{"compound": "NiAs-type CuSn (10-10) surface", "space_group": "P6_3/mmc", "system": "7.1 Å film", "method": "PBEsol", "electronic density of states near the Fermi level (within about 0.2 eV) [states/eV per atom]": 0.494}
{"compound": "NbTaY2O8", "space_group": "C2", "system": "neutral V_O center (site 2 of 4), 24-atom cell", "method": "HSE06@PBE", "calculated widest DOS gap near the Fermi level EF [eV]": 3.342, "calculated energy separation between the highest filled and lowest empty states [eV]": 2.025}
{"compound": "Li6SbBi", "space_group": "R-3m", "system": "Zn_Li center (next to 1 Bi, 10 Li and 3 Sb), under -0.5% of biaxial strain in the (0001) plane ({111} on the underlying cubic axes), 1 in 24", "method": "PBEsol", "remark": "doubtful", "substitutional energy [eV]": 1.57}
{"compound": "Al3Ga2InN6", "space_group": "P3m1", "system": "neutral V_N center (site 4 of 6), 36-atom cell, from the pure elements", "method": "PET-OMat-S (machine-learned potential)", "formation energy E_f [eV]": 2.45}
{"compound": "Zn2Mg2SiGeS8", "space_group": "C2/m", "system": "Sb_Ge center, 1 in 4", "method": "r²SCAN", "remark": "doubtful: the moment doesn't fit the electron count, so bands are partly filled on this k-mesh", "total spin magnetic moment of the cell [μB]": 0.750, "maximum site-projected spin moment [μB]": 0.102}
{"compound": "Si2CGe", "space_group": "P3m1", "method": "PBEsol", "cell parameter a [Å]": 3.375, "c-axis length [Å]": 17.97}
{"compound": "AlGa2SbAs2 (11-20) surface", "space_group": "P3m1", "system": "8.3 Å film", "method": "HSEsol", "conduction band minimum below the vacuum level [eV]": 3.96}
{"compound": "NbAs (1 1 0) surface", "space_group": "I4_1md", "system": "6.1 Å film", "method": "LDA", "avg. NN distance rNN [Å]": 2.534, "slab thickness between the outermost nuclei [Å]": 4.970, "shortest nearest-neighbor distance [Å]": 2.433}
{"compound": "Fe2PCl", "space_group": "P4mm", "system": "nanosheet, 1 layer", "method": "PBE", "net magnetization [μ_B/atom]": 1.16}
{"compound": "SnHfGeSiO8", "space_group": "P-1", "method": "LDA", "volumetric mass density [g/cm3]": 7.127, "avg. NN distance rNN [Å]": 1.855, "cell parameter a [Å]": 4.546, "lattice parameter b [Å]": 5.416, "c-axis length [Å]": 5.422, "average distance between Sn and its 6 nearest neighbours [Å]": 2.032}
{"compound": "NbTaCN", "space_group": "R3m", "method": "PBE", "electronic density of states near the Fermi level (within about 0.4 eV) [states/eV per atom]": 0.302}
{"compound": "hexagonal MoP (11-20) surface", "system": "4.9 Å film", "method": "PBEsol", "work function φ [eV]": 4.77}